bixbyite In2O3 [Ia-3, No. 206], N_O–N_O center, q = +1, S = 1/2, approximately C2 symmetry by HSE06 => total spin population on the In atoms 0.03 electrons, total spin population on the N atoms 0.88 electrons, total spin population on the O atoms 0.09 electrons
gaseous PhCOOH, name: benzoic acid by r2SCAN-D4//ωB97X-D3(BJ) (remark: this method's mean absolute error is over its lab check's limit) => IP_vert 9.36 eV, adiabatic electron affinity E_ea 0.35 eV
MeCHO adsorbed on bare α-MoO3(010), undissociated, 0.77 molecules/nm² by r2SCAN+rVV10 (remark: at best metastable, as a reacted form is lower in r2SCAN+rVV10) => adsorbate binding energy E_b (more negative = stronger binding) -0.50 eV
interstitial H2O (molecular or as 2 OH) in a-In-Ga-Zn-O with In:Ga:Zn = 10:1:1, at a site beside a void where it rests at charge 0 as two hydroxyls, with O bonded to In at 2.26 Å, In at 2.32 Å, In at 2.33 Å, and O bonded to In at 2.15 Å, In at 2.18 Å, Fermi level at the conduction band minimum, against water vapour by HSE06 (relaxed in HSE06) (remark: a learned potential made the glass; not checked against measurements, and a related check on crystals missed; without dispersion; one site in one model) => formation energy in charge state 0 -1.22 eV
(111) crystal plane of beta-phase PbF2, as a surface, reaction Pb* + 2 F* + Hhfac(g) → Pb vacancy + PbF(hfac)(g) + HF(g) at a top Pb atom (originally bonded to 7 F), in-plane supercell area: 1.35 nm2 by HSE06-D3(BJ)//r2SCAN+rVV10 (remark: r2SCAN+rVV10 missed its lab check on which materials etch; the vacancy's form may be peculiar to r2SCAN+rVV10) => net reaction energy per atom removed 2.70 eV
isolated neutral C–Pt diatomic system, lowest-energy electronic solution found, vs. two non-interacting atoms by scalar-relativistic LDA (remark: not checked against measurements; lacks spin-orbit coupling, which matters here) => interaction energy at a separation of 1.4 Å -5.623 eV, interaction energy at a separation of 1.5 Å -7.536 eV
H-covered Si(001)-2×1, strained by +1.5% in its plane, reaction H* + H* → H2(g) (recombinative desorption) at neighbouring atoms of two dimers in one row (Si-H and Si-H), 2.44 nm² cell by transition-state theory on r2SCAN+rVV10 (remark: this method missed its lab check on barriers) => log k (base 10, s⁻¹), 400 °C -3.2, log k (base 10, s⁻¹), 600 °C 0.8, log k (base 10, s⁻¹), 800 °C 3.2, log k (base 10, s⁻¹), 1000 °C 5.0
ZrC [Fm-3m], (110) surface, 16.7 Å slab, relaxed in the 1×1 cell, cut between atomic planes 1.67 Å apart, with Zr and C outermost on both sides, for the Zr atom 1.54 Å below the outermost atom by r²SCAN => outward relaxation relative to the bulk-terminated position 0.04 Å, in-plane shift Δr_∥ from the bulk lattice site 0.00 Å, Bader charge 1.97 e, nearest Zr–C separation 2.266 Å
Zn-Zr co-doped h-BN-like GaN (16.7% Zn, 16.7% Zr of cation sites), constrained to be planar, zero external stress, random alloy modelled by one Ga32Zn8Zr8N48 SQS by PBEsol (remark: not checked against measurements) => lattice constant a 3.396 Å, c-axis lattice constant 4.706 Å
aqueous conversion of [Pb(C2H6O7P2)(H2O)3] (roughly square pyramidal, singlet, ligand bound by 2 phosphoryl O, protonated at alcohol O and phosphoryl O ×2) to [Pb(C2H6O7P2)(H2O)2] (seesaw, singlet, ligand bound by 2 phosphoryl O, protonated at alcohol O and phosphoryl O ×2), balanced by liquid water; ligand, in any protonation state: 1-hydroxyethane-1,1-diphosphonate by PBE0-D3(BJ)/SMD//B3LYP-D4 with no outer waters (remark: not checked against measurements) => ΔG⦵ at 25 °C -3.5 kJ/mol
cyclo[CCH2CHCHCHCHCH2CH](ads) → cyclo[CCH2CHCHCHCHCHCH](ads) + H(ads) on the Al-terminated (001) surface of θ-CuAl2 by rev-vdW-DF2 => breaking C-H bond distance at the TS 1.51 Å, magnitude of the imaginary vibrational wavenumber at the saddle point, slab kept rigid 1068 cm^-1, net Bader charge on the adsorbate in the activated complex -3.03 e, ΔZPE‡ (forward) -0.20 eV
gas-phase reaction Al(C2H5)I2 → AlHI2 + C2H4 by RPBE//PBE0-D3(BJ) (remark: the same calculation in ωB97M-V missed its lab check on main-group barriers) => activation enthalpy at 298 K (one step) 135.4 kJ/mol
reaction SiCl3* → SiCl2* + Cl* on C49-TiSi2(021) by non-spin-polarized r2SCAN+rVV10//rev-vdW-DF2 (remark: the same calculation in rev-vdW-DF2 missed its lab check; these minima needn't be the lowest) => forward energy barrier measured from the nearest reactant-side minimum along the reaction path 0.036 eV, reverse activation barrier from the local minimum immediately after the transition state 0.311 eV
electron-impact cracking of LaF2 gas to LaF⁺ + F + 2e⁻ by PBE0-D3(BJ)//ωB97X-D3(BJ) (remark: not checked against measurements) => thermochemical threshold E_th(0 K) 12.08 eV
the gas-phase dissociative electron attachment e⁻ + GeCl(OH) → GeCl⁻ + OH by ωB97M-V//ωB97X-D3(BJ) (remark: not checked against measurements) => thermochemical threshold E_th(0 K) 3.22 eV
MgO, P_O defect, charge 0, spin 1/2, about D3d symmetry, nucleus: Mg with 5 O at 1.95 to 2.18 Å and 1 P at 2.31 Å, 2.31 Å from the atom with the most spin, mean of 6 alike by HSE06 => ²⁵Mg nuclear quadrupole coupling constant -11.7 MHz, asymmetry parameter of the electric-field-gradient (EFG) tensor 0.03, spin-up minus spin-down electron count in the atom's Voronoi cell 0.026 electrons, site-projected net spin of s character (PAW sphere) 0.002 electrons, p contribution to the site's PAW-sphere spin magnetisation 0.003 electrons, N_d↑ − N_d↓ in the atom's PAW sphere 0.002 electrons
gas-phase dissociative ionization e⁻ + SiF3(NEtMe) → SiF2(NEtMe) + F⁺ + 2 e⁻ by B2GP-PLYP-D3(BJ)//ωB97X-D3(BJ) (remark: not checked against measurements) => thermochemical threshold E_th(0 K) 24.29 eV
amorphous 4:1:1 indium-gallium-zinc oxide, In atom (bonded to 6 O and 1 H; to 6 O without the defect; 2.16 Å from the defect) at interstitial H (charge -1; as H on metal; nearest metals In at 1.9 Å, In at 2.2 Å, In at 2.5 Å, In at 2.6 Å and Zn at 3.2 Å) by r²SCAN (remark: such values missed their lab check, which had only other elements; a learned potential made the glass; usually not the lowest form at this charge; includes a lasting rearrangement of the glass) => ¹¹⁵In quadrupolar coupling constant C_Q -160 MHz, EFG tensor asymmetry 0.88
α-Al2O3 [R-3c], Si on Al's site next to a vacancy of O, charge +1, atom: O with 1 Si at 1.80 Å and 3 Al at 1.89 to 2.06 Å, 1.8 Å from the defect by r²SCAN => ground-state partial charge on oxygen from Bader analysis -1.67 e, Bader charge difference Δq of O (defective minus pristine crystal) 0.00 e
isolated neutral He–As diatomic system, lowest-energy electronic solution found, head-on encounter, energy as E_CM by scalar-relativistic Hartree-Fock (remark: not checked against measurements) => r_min(E = 1 eV) 2.063 Å, r_min(E = 3 eV) 1.631 Å, r_min(E = 10 eV) 1.094 Å, r_min(E = 30 eV) 0.837 Å, r_min(E = 100 eV) 0.594 Å, r_min(E = 300 eV) 0.3889 Å
wurtzite-structure AlN with 16.7% of its cation sites occupied by Sc, zero external stress, random alloy modelled by one Al40Sc8N48 SQS by LDA (remark: the same calculation in r2SCAN+rVV10 missed its lab check) => kt² 14.9 %
strontium-doped HfO2 in the polar Pca2_1 phase, Sr on 6.25% of cation sites with compensating V_O on 3.12% of O sites, biaxially strained (0%) (001) film, one Hf30Sr2O62 special quasi-random supercell, monodomain state, direction 1 the long axis and direction 3 the polar axis, with P measured from fluorite by LDA (remark: not checked against measurements) => e33 piezoelectric coefficient -1.47 C m⁻², e31 piezoelectric coefficient -1.03 C m⁻², e32 piezoelectric coefficient -1.55 C m⁻², e15 piezoelectric coefficient -0.17 C m⁻², e24 piezoelectric coefficient 0.54 C m⁻²
Ge [Fd-3m, No. 227], ordered substitutional alloy with Si occupying 1/2 of the Ge sites, electrically neutral F-43m cell of GeSi, tensile test along [111], fully relaxed apart from the imposed strain by r²SCAN => smallest germanium–silicon separation at maximum stress between atoms that were neighbours at zero strain 2.43 Å, d_max(Ge–Si) at peak stress over pairs that are neighbors at zero strain 2.80 Å
Cu [Fm-3m, No. 225], substitutional-interstitial Ru-N pair (Ru on the Cu site), 108-site supercell, pair separation 1.86 Å, 4 common host neighbors, N coordinated by 5 Cu by r²SCAN => relaxation volume change ΔV_rel on pairing 0.3 Å^3, maximum displacement d_max of the host atoms 0.16 Å, Ru Bader charge 0.07 e, nearest Ru–Cu separation 2.52 Å, displacement of Ru from the ideal lattice site 0.09 Å, N Bader charge -1.13 e